Computed values

[r2SCAN meta-GGA] Li2PdP2O7 (Imma), at 600 K: lattice component of thermal conductivity (κl) = 2.4 W/m·K, isotopically pure κph = 2.4 W/m·K, lattice thermal conductivity κL for 100 nm grains = 2.0 W/m·K, lattice thermal diffusivity = 0.83 mm²/s, isochoric heat capacity Cv = 2.88 MJ/(m³ K), anharmonic phonon linewidth as a percentage of phonon frequency (weighted by heat capacity) = 4.0
[r2SCAN+rVV10] SnGeO3 (R-3, rhombohedral), absolute temperature 600 K: lattice component of thermal conductivity (κl) = 9.2 W/m·K, isotopically pure κph = 9.3 W/m·K, lattice thermal conductivity κL for 100 nm grains = 5.0 W/m·K, lattice thermal diffusivity = 3.5 mm²/s, isochoric heat capacity Cv = 2.61 MJ/(m³ K), anharmonic phonon linewidth as a percentage of phonon frequency (weighted by heat capacity) = 2.7
[r2SCAN meta-GGA] MgSb2O4 (P42/mbc), at 600 K: phononic part of the thermal conductivity for heat flow along the crystallographic a axis = 1.9 W/m·K, b-direction phonon thermal conductivity kph = 1.9 W/m·K, phonon thermal conductivity parallel to c = 2.8 W/m·K
[r2SCAN meta-GGA] Al3O4F (Cc, monoclinic), absolute temperature 300 K: lattice component of thermal conductivity (κl) = 12 W/m·K, isotopically pure κph = 12 W/m·K, lattice thermal conductivity κL for 100 nm grains = 8.6 W/m·K, lattice thermal diffusivity = 4.1 mm²/s, isochoric heat capacity Cv = 3.04 MJ/(m³ K), anharmonic phonon linewidth as a percentage of phonon frequency (weighted by heat capacity) = 1.1
[r2SCAN meta-GGA] ordered Ga0.5Al0.5N (Pmc21, orthorhombic), absolute temperature 600 K: phononic part of the thermal conductivity for heat flow along the crystallographic a axis = 62 W/m·K, b-direction phonon thermal conductivity kph = 48 W/m·K, phonon thermal conductivity parallel to c = 48 W/m·K
[r2SCAN meta-GGA] Ga2Al4O9 (P-3c1, trigonal), absolute temperature 600 K: phononic part of the thermal conductivity for heat flow along the crystallographic a axis = 6.8 W/m·K, b-direction phonon thermal conductivity kph = 6.8 W/m·K, phonon thermal conductivity parallel to c = 8.1 W/m·K
[r2SCAN meta-GGA] dilithium peroxide (Li2O2) (P-6m2, hexagonal), absolute temperature 300 K: phononic part of the thermal conductivity for heat flow along the crystallographic a axis = 5.1 W/m·K, b-direction phonon thermal conductivity kph = 5.1 W/m·K, phonon thermal conductivity parallel to c = 9.0 W/m·K
[r2SCAN meta-GGA] LaGeS3 (P21/c, monoclinic), absolute temperature 300 K: phononic part of the thermal conductivity for heat flow along the crystallographic a axis = 1.3 W/m·K, b-direction phonon thermal conductivity kph = 1.6 W/m·K, phonon thermal conductivity parallel to c = 1.3 W/m·K
[r2SCAN meta-GGA] Sr3CoON2 (P4/mmm, tetragonal), absolute temperature 300 K: phononic part of the thermal conductivity for heat flow along the crystallographic a axis = 5.3 W/m·K, b-direction phonon thermal conductivity kph = 5.3 W/m·K, phonon thermal conductivity parallel to c = 6.1 W/m·K
[r2SCAN+rVV10] NaBaBi (P-62m, hexagonal), absolute temperature 300 K: phononic part of the thermal conductivity for heat flow along the crystallographic a axis = 1.7 W/m·K, b-direction phonon thermal conductivity kph = 1.7 W/m·K, phonon thermal conductivity parallel to c = 2.4 W/m·K
[r2SCAN+rVV10] CsLaZnTe3 (Cmcm, orthorhombic), absolute temperature 300 K: phononic part of the thermal conductivity for heat flow along the crystallographic a axis = 1.4 W/m·K, b-direction phonon thermal conductivity kph = 0.38 W/m·K, phonon thermal conductivity parallel to c = 0.81 W/m·K
[r2SCAN+rVV10] BiAlSe (P21/m, monoclinic), absolute temperature 600 K: phononic part of the thermal conductivity for heat flow along the crystallographic a axis = 0.38 W/m·K, b-direction phonon thermal conductivity kph = 2.9 W/m·K, phonon thermal conductivity parallel to c = 0.98 W/m·K
[r2SCAN+U] Ca3NiMnO6 (R-3c, rhombohedral), absolute temperature 300 K: lattice component of thermal conductivity (κl) = 4.8 W/m·K, isotopically pure κph = 4.8 W/m·K, lattice thermal conductivity κL for 100 nm grains = 3.7 W/m·K, lattice thermal diffusivity = 1.7 mm²/s, isochoric heat capacity Cv = 2.87 MJ/(m³ K), anharmonic phonon linewidth as a percentage of phonon frequency (weighted by heat capacity) = 2.5
[r2SCAN+U] Zn2FeRh3O8 (R-3m, rhombohedral), absolute temperature 300 K: lattice component of thermal conductivity (κl) = 32 W/m·K, isotopically pure κph = 32 W/m·K, lattice thermal conductivity κL for 100 nm grains = 14 W/m·K, lattice thermal diffusivity = 11 mm²/s, isochoric heat capacity Cv = 2.85 MJ/(m³ K), anharmonic phonon linewidth as a percentage of phonon frequency (weighted by heat capacity) = 0.73
[r2SCAN meta-GGA] trihafnium tetranitride (Hf3N4) (C2/m, monoclinic), absolute temperature 600 K: phononic part of the thermal conductivity for heat flow along the crystallographic a axis = 4.8 W/m·K, b-direction phonon thermal conductivity kph = 8.0 W/m·K, phonon thermal conductivity parallel to c = 5.4 W/m·K
[r2SCAN+U] ScCrTeO6 (P-31c, trigonal), absolute temperature 600 K: phononic part of the thermal conductivity for heat flow along the crystallographic a axis = 7.2 W/m·K, b-direction phonon thermal conductivity kph = 7.2 W/m·K, phonon thermal conductivity parallel to c = 5.2 W/m·K
[r2SCAN meta-GGA] Tm6UO12 (R-3, rhombohedral), absolute temperature 600 K: phononic part of the thermal conductivity for heat flow along the crystallographic a axis = 2.4 W/m·K, b-direction phonon thermal conductivity kph = 2.4 W/m·K, phonon thermal conductivity parallel to c = 3.1 W/m·K
[r2SCAN meta-GGA] La6MgGe2S14 (P3, trigonal), absolute temperature 300 K: lattice component of thermal conductivity (κl) = 2.1 W/m·K, isotopically pure κph = 2.1 W/m·K, lattice thermal conductivity κL for 100 nm grains = 1.3 W/m·K, lattice thermal diffusivity = 1.3 mm²/s, isochoric heat capacity Cv = 1.60 MJ/(m³ K), anharmonic phonon linewidth as a percentage of phonon frequency (weighted by heat capacity) = 1.9
[r2SCAN meta-GGA] SrCu2O3 (Cmmm), at 300 K: lattice component of thermal conductivity (κl) = 8.2 W/m·K, isotopically pure κph = 8.2 W/m·K, lattice thermal conductivity κL for 100 nm grains = 5.7 W/m·K, lattice thermal diffusivity = 3.1 mm²/s, isochoric heat capacity Cv = 2.62 MJ/(m³ K), anharmonic phonon linewidth as a percentage of phonon frequency (weighted by heat capacity) = 2.4
[r2SCAN+U] Co2AlO4 (Imma, orthorhombic), absolute temperature 600 K: lattice component of thermal conductivity (κl) = 17 W/m·K, isotopically pure κph = 17 W/m·K, lattice thermal conductivity κL for 100 nm grains = 11 W/m·K, lattice thermal diffusivity = 4.4 mm²/s, isochoric heat capacity Cv = 3.94 MJ/(m³ K), anharmonic phonon linewidth as a percentage of phonon frequency (weighted by heat capacity) = 1.3
[r2SCAN+U] sarcopside-type cobalt orthophosphate, absolute temperature 300 K: phononic part of the thermal conductivity for heat flow along the crystallographic a axis = 3.9 W/m·K, b-direction phonon thermal conductivity kph = 5.3 W/m·K, phonon thermal conductivity parallel to c = 3.8 W/m·K
[r2SCAN+rVV10] germanium(II) selenide (GeSe) (R-3m, rhombohedral), absolute temperature 600 K: phononic part of the thermal conductivity for heat flow along the crystallographic a axis = 3.7 W/m·K, b-direction phonon thermal conductivity kph = 3.7 W/m·K, phonon thermal conductivity parallel to c = 0.55 W/m·K
[r2SCAN meta-GGA] BaAl2Ti2O8 (P-3), at 600 K: phononic part of the thermal conductivity for heat flow along the crystallographic a axis = 2.4 W/m·K, b-direction phonon thermal conductivity kph = 2.4 W/m·K, phonon thermal conductivity parallel to c = 1.4 W/m·K
[r2SCAN meta-GGA] Ca2Si9B36C (Cm, monoclinic), absolute temperature 600 K (remark: metallic, and in good metals electrons carry most of the heat; the lattice part leaves out scattering by electrons, so may be too high): lattice component of thermal conductivity (κl) = 13 W/m·K, isotopically pure κph = 13 W/m·K, lattice thermal conductivity κL for 100 nm grains = 6.5 W/m·K, lattice thermal diffusivity = 3.8 mm²/s, isochoric heat capacity Cv = 3.39 MJ/(m³ K), anharmonic phonon linewidth as a percentage of phonon frequency (weighted by heat capacity) = 0.84